Relaxed structures from a DFT study of interstitial O near the interface of Hf0.5Zr0.5O2/SiO2 on Si(001)

They can include metastable forms and reference structures, such as a clean host or a free molecule. Learned potentials proposed many of the starting structures, and made any amorphous part.

A periodic cell (H4Hf17O130Si122Zr16), relaxed in r2SCAN:
289
Lattice="10.8885 0 0 0 10.8885 0 1.0861 -0.355 38.0228" pbc="T T T"
O 2.896 2.682 0.181
O 8.364 8.066 0.237
Si 4.066 3.819 0.284
Si 9.499 9.231 0.252
Si 1.62 1.694 0.414
Si 2.046 7.016 0.351
Si 4.159 9.353 0.445
Si 7.238 6.927 0.501
Si 7.546 1.761 0.552
Si 9.228 3.541 0.615
Si 0.291 8.114 1.544
Si 2.869 0.016 1.633
Si 8.525 -0.017 1.715
Si 5.72 2.746 1.663
Si 3.063 5.428 1.72
Si 8.351 5.342 1.815
Si 5.684 8.152 1.774
Si 0.145 2.722 1.873
Si 4.327 1.337 2.998
Si 9.841 6.752 3.011
Si 1.583 9.483 3.02
Si 1.615 4.114 3.09
Si 4.386 6.754 3.148
Si 7.093 9.531 3.071
Si 9.83 1.246 3.21
Si 6.979 4.055 3.184
Si 5.69 -0.016 4.417
Si 2.989 2.698 4.409
Si 2.967 8.143 4.421
Si 8.467 8.122 4.4
Si 8.408 2.658 4.474
Si 0.271 5.446 4.468
Si 0.312 10.792 4.52
Si 5.697 5.422 4.563
Si 1.67 1.323 5.826
Si 7.05 1.31 5.828
Si 4.316 4.033 5.849
Si 9.8 4.04 5.814
Si 1.629 6.792 5.825
Si 7.121 6.785 5.841
Si 9.802 9.45 5.836
Si 4.352 9.493 5.803
Si 8.438 -0.054 7.172
Si 3.024 -0.029 7.21
Si 0.285 2.679 7.186
Si 5.712 2.682 7.19
Si 2.975 5.422 7.193
Si 8.457 5.393 7.212
Si 0.27 8.108 7.215
Si 5.736 8.144 7.19
Si 9.797 1.308 8.544
Si 4.398 1.329 8.583
Si 7.082 4.018 8.569
Si 1.636 4.057 8.563
Si 4.376 6.754 8.55
Si 9.809 6.751 8.593
Si 1.645 9.475 8.553
Si 7.111 9.492 8.572
Si 11.146 -0.073 9.906
Si 5.792 -0.015 9.945
Si 8.434 2.644 9.948
Si 3.049 2.731 9.916
Si 5.727 5.387 9.935
Si 3.04 8.134 9.923
Si 11.161 5.386 9.956
Si 8.44 8.108 9.962
Si 1.666 1.321 11.156
Si 9.755 4.035 11.301
Si 7.056 6.74 11.32
Si 1.662 6.779 11.271
Si 4.436 9.505 11.265
Si 9.793 9.475 11.339
Si 7.119 1.302 11.411
Si 4.42 4.046 11.372
Si 3.09 0.056 12.524
Si 11.184 2.614 12.517
Si 3.023 5.441 12.691
Si 8.395 5.392 12.716
Si 5.745 8.12 12.734
Si 11.214 8.125 12.66
Si 5.774 2.679 12.813
Si 8.419 10.745 12.814
Si 1.651 3.964 13.849
Si 1.818 9.528 13.834
Si 9.952 1.218 13.965
Si 9.846 6.748 13.983
Si 4.145 7.016 14.05
Si 4.385 1.27 14.1
Si 7.116 4.034 14.23
Si 7.082 9.341 14.287
Si 11.052 5.142 15.155
Si 0.732 0.173 15.288
Si 2.789 2.535 15.296
Si 8.921 2.827 15.293
Si 5.243 10.361 15.4
Si 3.407 8.772 15.455
Si 8.408 7.724 15.562
O 9.972 4.017 15.73
O 1.717 1.381 15.768
O 7.484 6.482 16.067
H 0.948 5.834 16.197
Si 6.657 5.121 16.375
O 8.438 2.038 16.637
O 3.232 3.395 16.6
O 11.283 10.23 16.636
H 5.542 -0.101 16.794
O 9.165 8.234 16.912
O 2.565 8.678 16.855
O 5.299 5.616 17.094
O 7.291 4.141 17.506
Si 1.376 9.456 17.699
Si 8.114 2.833 18.041
O 1.11 4.135 18.021
O 10.091 5.991 17.974
Si 2.663 3.675 18.12
Si 9.897 7.587 18.227
O 11.327 8.346 18.409
O 9.512 3.408 18.61
Si 10.609 4.614 18.71
Si 4.971 5.708 18.729
O 2.086 10.521 18.669
O 3.549 4.861 18.782
O 2.763 2.246 18.861
O 7.269 1.861 19.009
O 4.995 7.316 19.103
O 8.937 7.812 19.518
Si 2.067 0.983 19.616
O 11.387 1.347 19.839
O 6.501 10.217 19.844
O 8.995 0.424 20.249
Si 7.363 0.676 20.196
O 10.809 4.948 20.256
Si 6.272 5.003 20.626
Hf 5.792 8.428 20.578
O 7.775 4.433 20.827
O 2.819 0.7 20.983
Si 10.261 1.119 20.968
Si 9.021 8.062 21.134
O 6.305 6.508 21.315
O 5.209 4.069 21.467
O 6.977 1.248 21.641
O 3.34 5.89 21.621
O 10.185 9.001 21.568
O 7.562 8.551 21.727
O 9.936 2.505 21.81
Zr 9.624 4.546 21.767
O 4.253 8.386 21.866
O 9.171 6.645 21.958
O 1.612 7.908 21.956
O 2.762 3.27 22.218
Si 3.848 4.457 22.232
O 10.844 0.346 22.272
Si 3.038 7.329 22.294
O 4.893 -0.093 22.703
Hf 3.182 1.148 22.883
Zr 11.509 9.318 23.049
O 11.21 4.871 23.115
Zr 7.44 6.761 23.239
O 2.456 10.084 23.391
Hf 6.389 1.017 23.535
O 1.472 1.89 23.738
O 4.848 2.281 23.753
O 8.761 4.939 23.839
O 6.369 5.132 23.769
Hf 10.343 1.634 23.894
O 3.727 4.77 23.86
O 8.308 2.109 23.976
O 3.266 7.333 23.962
Zr 4.427 9.336 24.028
O 5.804 7.692 24.06
Hf 1.774 3.892 24.157
O 11.387 7.883 24.561
O 10.533 -0.16 24.726
Zr 10.326 6.069 24.706
O 8.629 7.497 24.747
O 6.253 10.219 24.776
Zr 7.429 3.708 24.975
Hf 4.96 6.041 24.976
O 3.666 0.531 25.156
O 10.886 3.184 25.256
O 1.304 5.573 25.44
O 6.512 1.732 25.625
O 2.616 3.119 25.914
O 5.537 4.171 25.896
Hf 2.061 7.418 25.922
Zr 4.505 2.345 25.983
O 3.63 8.851 25.954
O 6.629 6.338 26.338
O 3.666 6.145 26.502
O 8.565 9.77 26.528
O 9.69 6.047 26.602
Zr 6.746 -0.201 26.711
Hf 8.22 7.624 26.767
O 1.162 9.166 26.838
Hf 10.451 10.515 26.755
O 1.392 0.852 26.897
O 7.923 3.779 26.908
Zr 2.961 10.515 26.883
O 9.873 1.537 27.058
Hf 0.846 2.79 27.116
O 4.729 0.739 27.431
O 6.434 8.833 27.584
Zr 6.401 4.912 27.856
O 1.756 6.931 28.014
O 9.85 7.942 28.093
O 7.289 1.084 28.223
O 4.904 3.365 28.169
O 10.322 3.968 28.23
Hf 8.799 2.548 28.398
O 2.19 3.804 28.351
Zr 3.179 5.577 28.468
O 7.924 6.166 28.569
Hf 9.857 5.903 28.775
O 5.099 6.358 28.858
O 2.706 9.691 28.88
O 10.536 10.38 28.88
Zr 11.609 8.561 28.988
Zr 5.594 1.76 29.249
O 0.857 1.907 29.427
O 7.196 3.464 29.438
Hf 5.71 8.307 29.403
O 5.354 10.438 29.762
O 3.669 1.477 29.931
Hf 2.325 2.97 30.23
O 11.005 6.96 30.166
O 9.186 1.908 30.308
O 2.903 5.103 30.403
O 7.3 8.186 30.435
Hf 3.507 10.331 30.541
Zr 10.822 0.525 30.613
O 9.48 4.683 30.805
O 4.334 8.429 30.918
O 11.76 9.387 30.926
O 5.783 2.51 31.31
Zr 7.855 3.26 31.434
O 1.926 0.867 31.678
O 1.013 3.718 31.672
Si 10.532 4.517 32.006
Si 7.659 8.435 31.987
O 3.45 3.37 32.14
O 7.052 4.969 32.163
Hf 11.12 7.879 32.166
O 2.349 7.226 32.316
O 9.129 7.898 32.258
O 7.417 9.99 32.347
O 9.84 0.135 32.354
Zr 2.47 5.19 32.498
Si 4.786 2.605 32.592
O 7.761 1.74 32.719
O 11.174 5.833 32.679
O 3.192 9.846 32.747
O 6.473 7.63 32.853
Si 8.363 0.272 32.981
O 4.234 1.136 33.022
O 4.711 5.966 33.031
Hf 4.029 7.963 32.982
Si 2.728 0.483 33.054
O 9.776 3.591 33.148
Si 6.356 5.975 33.18
O 5.405 3.33 33.928
O 11.177 8.7 33.995
O 1.921 0.77 34.4
O 2.411 5.213 34.481
O 8.222 0.066 34.61
O 7.171 5.859 34.601
Si 9.988 3.436 34.793
O 3.397 7.641 34.872
O 11.507 2.877 35.18
O 8.804 2.5 35.347
O 9.254 7.461 35.35
Si 5.104 2.803 35.449
O 9.628 4.902 35.374
Si 10.756 8.127 35.426
Si 1.954 1.943 35.524
O 3.479 2.544 35.453
Si 2.443 6.471 35.493
Si 7.81 1.245 35.628
O 6.2 1.587 35.62
Si 8.48 6.053 35.551
O 11.826 6.983 35.834
O 5.442 3.799 36.712
O 10.81 9.21 36.687
O 1.881 1.25 37.004
O 2.901 5.901 36.963
O 8.167 0.775 37.137
O 7.88 5.978 37.073
H 10.815 3.631 37.322
H 5.91 9.577 37.272
O 4.17 7.862 37.988

A periodic cell (H8Hf34O261Si244Zr32), relaxed in HSE06:
579
Lattice="10.8885 10.8885 0 -10.8885 10.8885 0 1.0861 -0.355 38.0228" pbc="T T T"
O -2.577 8.126 0.214
O -8.043 13.626 0.159
O 2.844 13.628 0.159
O -2.575 19.015 0.213
Si -1.431 9.276 0.266
Si -6.865 14.749 0.292
Si 4.023 14.748 0.292
Si -1.431 20.166 0.265
Si 1.589 1.736 0.422
Si 2 7.064 0.379
Si -6.789 9.403 0.433
Si 4.096 9.403 0.428
Si 1.588 12.625 0.422
Si 2.002 17.954 0.38
Si -3.689 6.982 0.502
Si -3.688 17.871 0.5
Si -1.719 3.587 0.62
Si -3.389 12.696 0.585
Si 7.499 12.698 0.581
Si -1.719 14.474 0.622
Si 0.236 8.158 1.549
Si 0.237 19.048 1.548
Si -8.067 10.955 1.628
Si 2.821 10.955 1.625
Si 3.019 5.472 1.721
Si -5.261 8.203 1.748
Si 5.626 8.205 1.742
Si -2.413 10.915 1.718
Si 8.475 10.918 1.714
Si -5.225 13.681 1.665
Si 5.663 13.681 1.662
Si 3.02 16.36 1.721
Si -2.585 5.397 1.807
Si -2.584 16.286 1.806
Si 0.093 2.773 1.854
Si 0.094 13.662 1.856
Si -1.111 6.808 2.998
Si -9.372 9.548 3
Si 1.517 9.548 2.998
Si -3.865 9.584 3.048
Si 7.021 9.588 3.039
Si -6.628 12.282 2.982
Si 4.26 12.282 2.979
Si -1.11 17.698 2.997
Si 1.547 4.173 3.066
Si -6.556 6.814 3.128
Si 4.332 6.817 3.124
Si 1.55 15.061 3.067
Si -1.117 1.307 3.19
Si -3.976 4.122 3.159
Si -1.114 12.195 3.193
Si -3.975 15.012 3.16
Si -2.553 2.722 4.434
Si 2.914 2.756 4.375
Si 0.201 5.503 4.439
Si -7.989 8.204 4.383
Si -2.494 8.179 4.37
Si 2.9 8.206 4.382
Si -5.27 10.93 4.382
Si 5.618 10.931 4.378
Si -2.55 13.612 4.434
Si 2.918 13.644 4.375
Si 0.204 16.392 4.437
Si -2.497 19.075 4.359
Si -5.257 5.481 4.537
Si 5.631 5.486 4.533
Si -10.647 10.851 4.492
Si 0.246 10.851 4.495
Si 1.587 1.391 5.78
Si -1.172 4.108 5.768
Si 4.234 4.103 5.795
Si -3.845 6.851 5.801
Si 1.554 6.863 5.775
Si 7.042 6.865 5.791
Si -1.165 9.514 5.792
Si 9.718 9.514 5.789
Si -6.618 9.56 5.756
Si 4.271 9.564 5.754
Si -3.921 12.27 5.774
Si 1.595 12.278 5.782
Si 6.965 12.267 5.774
Si -1.168 14.999 5.766
Si 4.238 14.985 5.801
Si 1.556 17.748 5.777
Si 0.194 2.746 7.127
Si 2.893 5.492 7.13
Si -5.243 8.208 7.131
Si 5.643 8.214 7.13
Si -7.957 10.925 7.147
Si -2.54 10.904 7.106
Si 8.342 10.901 7.106
Si -5.268 13.641 7.127
Si 0.203 13.636 7.123
Si 5.622 13.631 7.136
Si -2.507 16.373 7.142
Si 2.897 16.376 7.133
Si -2.511 5.464 7.161
Si 0.193 8.175 7.161
Si 2.939 10.926 7.156
Si 0.188 19.063 7.155
Si -1.198 1.381 8.464
Si -3.905 4.096 8.492
Si 1.538 4.138 8.482
Si -6.608 6.826 8.486
Si -1.161 6.825 8.53
Si 4.272 6.838 8.481
Si -9.341 9.549 8.483
Si -3.879 9.567 8.492
Si 1.556 9.551 8.49
Si 7.008 9.566 8.498
Si -6.601 12.293 8.504
Si -1.186 12.273 8.46
Si 4.299 12.285 8.524
Si -3.91 15.02 8.462
Si 1.547 15.02 8.488
Si -1.157 17.714 8.533
Si 2.929 2.807 9.825
Si 5.627 5.477 9.844
Si -7.961 8.2 9.839
Si -5.22 10.942 9.843
Si 0.153 10.89 9.818
Si 11.028 10.885 9.81
Si -2.55 13.661 9.8
Si 2.938 13.691 9.839
Si -5.255 5.46 9.856
Si 0.19 5.462 9.885
Si -2.54 8.197 9.868
Si 2.929 8.203 9.856
Si 8.348 8.194 9.871
Si 5.676 10.928 9.872
Si 8.328 13.612 9.853
Si 0.2 16.351 9.884
Si 1.525 1.401 11.048
Si 1.544 12.284 11.07
Si -1.223 4.102 11.193
Si 4.285 4.147 11.25
Si -3.911 6.829 11.209
Si 6.97 6.833 11.213
Si 1.552 6.853 11.219
Si 4.337 9.547 11.2
Si -6.566 9.561 11.167
Si -1.211 9.57 11.249
Si -3.896 12.343 11.198
Si -1.215 14.993 11.189
Si 1.576 17.73 11.217
Si 9.684 9.558 11.254
Si 7.007 12.266 11.291
Si 4.3 15.016 11.273
Si 0.153 2.669 12.43
Si -7.968 10.99 12.368
Si 2.944 10.985 12.4
Si 0.158 13.557 12.433
Si -2.568 5.474 12.577
Si 2.938 5.547 12.601
Si -5.241 8.199 12.589
Si 0.184 8.203 12.588
Si 5.668 8.191 12.633
Si -2.593 10.977 12.578
Si -5.238 13.666 12.623
Si -2.57 16.365 12.566
Si 2.957 16.43 12.616
Si 0.194 19.078 12.566
Si 8.314 10.866 12.695
Si 5.654 13.637 12.664
Si 1.513 4.061 13.698
Si -9.254 9.623 13.73
Si 1.519 14.947 13.705
Si 1.652 9.616 13.751
Si -1.155 6.798 13.934
Si -1.122 12.218 13.92
Si 4.252 12.214 13.925
Si 9.768 12.224 13.929
Si -6.681 12.272 13.856
Si -1.178 17.72 13.92
Si -4.042 9.724 13.957
Si -3.892 15.021 14.018
Si 6.998 15.025 14.032
Si 4.242 6.929 14.051
Si -6.632 6.953 14.054
Si 6.993 9.491 14.149
Si 2.595 2.548 15.052
Si 0.042 5.173 15.064
O -2.987 9.193 15.111
Si 2.593 13.413 15.071
Si 0.026 16.084 15.055
Si 0.547 0.202 15.165
Si -2.177 2.978 15.197
Si -7.635 8.813 15.198
Si 3.278 8.787 15.212
Si 5.086 10.419 15.221
Si -5.896 10.506 15.163
Si 0.538 11.068 15.18
Si -2.176 13.864 15.182
Si -5.018 5.801 15.323
Si 5.843 5.769 15.32
Si 8.228 7.854 15.466
O 1.547 1.417 15.588
Si -2.501 7.737 15.611
O 1.521 12.302 15.606
O -1.065 4.096 15.673
O -1.069 14.991 15.653
O -3.811 6.802 15.765
O 7.045 6.778 15.761
H 0.805 16.71 16.145
H 0.821 5.798 16.155
O 3.078 3.3 16.407
O 3.044 14.222 16.405
H -5.505 10.916 16.541
O -2.706 13.094 16.521
O 8.173 13.098 16.534
O 0.333 10.234 16.585
H 5.362 10.846 16.623
O 0.322 21.167 16.575
O 5.138 5.39 16.738
O 2.518 8.664 16.689
O 5.154 16.315 16.737
O 2.493 19.576 16.676
O -1.989 18.987 16.955
O -1.869 7.932 17.087
Si 1.287 20.266 17.538
Si 1.33 9.375 17.557
O -4.376 14.442 17.933
O 6.516 14.475 17.938
Si 2.64 3.327 17.962
Si -2.995 13.606 18.026
Si 7.885 13.617 18.038
Si 2.603 14.301 17.958
O -0.856 16.818 18.003
O 1.119 3.903 18.112
O -0.685 5.872 18.109
O 1.088 14.911 18.085
Si -5.547 15.527 18.145
Si 5.341 15.563 18.144
Si -1.102 18.407 18.196
O 0.337 19.141 18.2
Si -0.961 7.443 18.321
O 0.434 8.255 18.304
O -1.623 3.457 18.521
O -1.632 14.368 18.501
O 3.865 4.163 18.641
O -8.168 12.733 18.573
O 2.68 12.829 18.589
O 3.848 15.12 18.624
Si -0.31 4.42 18.712
O -8.931 10.243 18.729
O 2.025 10.298 18.687
Si -0.372 15.406 18.651
O -3.383 12.394 18.995
O 7.468 12.412 19.004
O -4.943 5.596 19.332
O 5.942 5.574 19.323
Si 2.095 11.676 19.536
Si -8.801 11.632 19.553
O -1.857 18.655 19.638
O -1.767 7.692 19.726
O 0.595 1.276 19.938
O 0.585 12.152 19.914
O -4.192 10.085 20.015
O 6.673 10.101 20.008
O -0.158 15.646 20.226
O -0.102 4.629 20.29
Si -3.326 11.445 20.289
Si 7.549 11.452 20.288
O -1.735 11.148 20.493
O 9.145 11.158 20.463
Si -4.497 5.219 20.845
Si -4.503 16.103 20.84
O -7.934 11.473 20.9
O 2.964 11.509 20.88
Si -0.481 1.03 21.094
O -3.043 4.587 21.12
Si -0.469 11.926 21.09
O -3.056 15.46 21.119
Si -1.669 18.897 21.236
Si -1.645 7.987 21.312
Hf -4.864 8.81 21.342
Hf 6.013 8.818 21.333
O 6.376 6.689 21.532
O -5.596 15.074 21.487
O 5.304 15.066 21.484
O -4.514 6.683 21.554
O -0.489 19.845 21.606
O 3.264 5.777 21.73
O -0.507 8.983 21.683
O -3.794 12.112 21.674
O 7.102 12.11 21.684
O 3.286 16.668 21.723
Zr -1.151 15.374 21.843
O -0.854 2.4 21.946
Zr -1.155 4.459 21.879
O 4.168 8.251 21.939
O -0.832 13.312 21.92
O -6.713 8.254 21.952
O -3.009 8.562 22.081
O 7.879 8.588 22.051
O -1.544 17.495 22.095
O 2.871 3.163 22.219
O -1.509 6.593 22.175
O 1.575 7.719 22.21
O 2.872 14.06 22.204
Si 3.914 15.274 22.246
O 1.581 18.593 22.198
Si 3.903 4.386 22.251
O 0.164 0.282 22.381
Si 3.039 7.207 22.431
O 0.2 11.198 22.377
Si 3.046 18.091 22.431
O -5.429 10.263 22.628
O 5.452 10.268 22.627
Hf -7.739 11.946 22.811
Hf 3.151 11.959 22.794
O 0.405 4.792 23.21
Zr 0.728 9.258 23.191
O 0.41 15.694 23.191
Zr 0.713 20.124 23.159
O -8.281 9.98 23.322
O 2.625 9.997 23.318
Zr -3.294 6.641 23.398
Zr -3.288 17.542 23.369
Hf -4.285 11.758 23.57
Hf 6.6 11.757 23.576
O -5.985 12.822 23.609
O 4.898 12.822 23.61
O 1.602 1.833 23.77
O 1.616 12.736 23.776
O 3.858 4.608 23.907
O -4.413 5.022 23.886
O 3.861 15.494 23.903
O -4.405 15.924 23.877
Hf -0.438 1.556 23.994
O -2.024 4.876 24.009
Hf -0.43 12.463 23.982
O -2.458 12.886 24.043
O -2.018 15.78 23.975
O 3.363 7.222 24.101
O -4.996 7.617 24.124
O 5.896 7.624 24.105
O 8.423 12.877 24.061
O 3.361 18.104 24.102
Hf 1.862 3.838 24.238
Zr -6.429 9.212 24.178
Zr 4.462 9.217 24.181
Hf 1.863 14.739 24.229
O 0.6 7.849 24.735
O 0.596 18.73 24.72
Zr -0.448 6.043 24.79
O 10.643 10.641 24.8
O -0.237 10.66 24.797
Zr -0.45 16.926 24.788
O -2.151 18.348 24.837
O -2.154 7.459 24.854
O -4.636 10.179 24.949
O 6.255 10.175 24.949
Hf 5.053 5.939 25.045
O -7.166 11.228 25.127
O 3.727 11.226 25.146
Zr -3.364 14.522 25.075
Zr 7.517 14.514 25.092
Hf 5.048 16.82 25.056
O 0.13 3.069 25.321
O 0.125 13.973 25.311
O 1.399 5.494 25.509
O 1.398 16.383 25.507
O -4.298 12.593 25.569
O 6.577 12.588 25.577
Zr -6.335 13.097 25.77
Zr 4.541 13.094 25.776
O 2.722 3.019 25.96
O 2.716 13.92 25.959
O -5.287 14.924 25.986
O 5.592 14.921 26.001
Hf 2.166 7.329 26.079
O -7.175 8.783 26.085
O 3.714 8.783 26.089
Hf 2.161 18.22 26.074
O -4.173 6.277 26.39
O 6.714 6.285 26.384
O 3.775 6.052 26.576
O -2.247 9.765 26.592
O 8.634 9.762 26.591
O 3.768 16.944 26.579
O -1.083 6.009 26.67
O -1.089 16.898 26.664
Hf 8.315 7.59 26.845
Hf 10.545 10.448 26.848
Hf -0.339 10.458 26.848
Zr -4.042 10.648 26.817
Zr 6.842 10.648 26.822
O 1.473 0.785 26.93
Hf -2.572 7.589 26.856
O 1.283 9.134 26.944
O 1.478 11.681 26.933
O 1.282 20.019 26.939
O -2.893 3.757 26.988
Zr -7.852 10.483 26.973
Zr 3.037 10.481 26.983
O -2.889 14.65 26.974
O -0.94 1.474 27.13
O -0.936 12.371 27.127
Hf 0.94 2.723 27.224
Hf 0.94 13.62 27.218
O -6.166 11.794 27.4
O 4.716 11.802 27.414
O -4.35 8.816 27.633
O 6.534 8.815 27.633
Zr -4.38 4.935 27.965
Zr -4.379 15.824 27.953
O 1.913 6.887 28.118
O -0.915 7.925 28.117
O 1.906 17.774 28.116
O -0.914 18.817 28.106
O -3.605 12.044 28.239
O 7.282 12.04 28.244
O -0.489 3.926 28.273
O -0.488 14.822 28.269
O 2.254 3.773 28.399
O 2.254 14.663 28.399
Hf -2.003 13.408 28.462
Hf 8.886 13.401 28.467
O -5.967 14.564 28.517
O 4.919 14.57 28.535
Zr 3.368 5.48 28.567
O -2.852 6.18 28.616
Zr 3.365 16.371 28.57
O -2.853 17.072 28.608
Hf -0.919 5.868 28.828
Hf -0.921 16.763 28.824
O -5.674 6.417 28.922
O 5.217 6.412 28.921
O -0.264 10.34 28.936
O 10.625 10.337 28.939
O -8.107 9.713 28.955
O 2.779 9.713 28.965
Zr 0.829 8.521 29.06
Zr 0.832 19.41 29.058
Zr -5.274 12.785 29.267
Zr 5.612 12.786 29.272
O 0.921 1.871 29.442
O 0.919 12.764 29.445
Hf -5.106 8.346 29.466
Hf 5.785 8.341 29.467
O -3.584 14.362 29.482
O 7.304 14.357 29.489
O -5.476 10.476 29.706
O 5.415 10.473 29.708
O -7.143 12.4 29.965
O 3.745 12.399 29.973
O 0.193 6.937 30.2
O 0.187 17.833 30.199
Hf 2.362 2.967 30.286
O -1.63 12.768 30.346
Hf 2.361 13.856 30.287
O 9.262 12.764 30.352
O 2.91 5.098 30.452
O -3.503 8.224 30.464
O 7.389 8.221 30.463
O 2.904 15.991 30.454
Hf -7.269 10.372 30.594
Hf 3.625 10.371 30.599
Zr 0 11.382 30.663
Zr 10.891 11.38 30.664
O -1.333 4.665 30.83
O -1.332 15.555 30.827
O -6.458 8.491 30.98
O 4.435 8.487 30.983
O 0.893 9.365 30.973
O 0.907 20.255 30.972
O -5.038 13.405 31.331
O 5.851 13.4 31.337
Zr -2.963 14.145 31.488
Zr 7.925 14.143 31.493
O 1.978 0.861 31.682
O 1.064 3.693 31.736
O 1.973 11.747 31.684
O 1.063 14.582 31.738
Si -0.299 4.506 32.048
Si -3.164 8.425 32.026
Si 7.727 8.424 32.026
Si -0.299 15.396 32.047
O 3.508 14.272 32.15
O 3.508 3.381 32.151
O -3.801 4.952 32.176
Hf 0.282 7.868 32.228
O -3.8 15.841 32.173
Hf 0.285 18.759 32.227
O 2.412 7.22 32.343
O -1.705 7.864 32.282
O 2.412 18.11 32.343
O -1.703 18.755 32.283
O -3.406 9.971 32.403
O 7.482 9.97 32.401
O -0.999 11.018 32.378
O 9.892 11.011 32.378
Zr 2.523 5.191 32.555
Si -6.052 13.496 32.603
Si 4.834 13.495 32.605
Zr 2.523 16.08 32.556
O 0.353 5.82 32.705
O -3.073 12.613 32.719
O 7.82 12.61 32.722
O 0.353 16.711 32.703
O 3.229 9.85 32.777
O -7.659 9.852 32.777
O -4.364 7.614 32.854
O 6.527 7.613 32.855
O 4.755 5.972 33.049
Hf -6.815 7.967 33.039
Hf 4.074 7.965 33.04
Si -2.471 11.154 33.02
Si 8.42 11.15 33.02
O -6.615 12.016 32.984
O 4.268 12.016 32.986
O 4.753 16.862 33.049
Si -8.124 11.374 33.075
Si 2.759 11.371 33.077
O -1.099 3.604 33.169
Si -4.491 5.965 33.192
Si 6.4 5.965 33.192
O -1.101 14.495 33.167
O -5.456 14.216 33.939
O 5.43 14.215 33.94
O 0.305 8.725 34.018
O 0.307 19.614 34.017
O 1.936 0.793 34.391
O 1.934 11.678 34.394
O 2.449 5.242 34.509
O 2.449 16.132 34.511
O -3.684 5.857 34.604
O -2.629 10.975 34.641
O 8.26 10.972 34.641
O -3.682 16.744 34.602
Si -0.89 3.448 34.825
Si -0.889 14.338 34.824
O 3.429 7.652 34.901
O 3.43 18.542 34.901
O 0.632 2.89 35.175
O 0.632 13.779 35.173
O -1.615 7.47 35.341
O -2.083 13.407 35.344
O 8.807 13.404 35.345
O -1.613 18.36 35.339
O 3.49 2.544 35.424
O -1.247 4.917 35.384
O 3.489 13.43 35.425
O -1.243 15.807 35.383
Si 1.964 1.955 35.532
Si 2.459 6.496 35.531
Si -0.126 8.155 35.453
Si 1.963 12.842 35.532
Si -5.775 13.697 35.466
Si 5.112 13.694 35.467
Si 2.46 17.386 35.531
Si -0.125 19.044 35.452
Si -2.391 6.07 35.571
O -4.68 12.482 35.61
O 6.208 12.479 35.608
Si -2.388 16.959 35.57
Si 7.817 12.15 35.651
Si -3.071 12.153 35.653
O 0.953 7.012 35.823
O 0.954 17.903 35.825
O -0.084 9.236 36.695
O -5.455 14.699 36.712
O 5.433 14.698 36.712
O -0.084 20.126 36.693
O 1.878 1.261 36.992
O 2.882 5.926 36.992
O 1.875 12.151 36.994
O 2.884 16.816 36.992
O -3.016 6.012 37.068
O -3.014 16.901 37.066
H -5.058 9.622 37.245
H 5.824 9.621 37.238
O -2.736 11.704 37.156
O 8.15 11.702 37.156
H -0.156 3.656 37.312
H -0.157 14.54 37.312
O -6.79 7.92 37.985
O 4.093 7.921 37.982
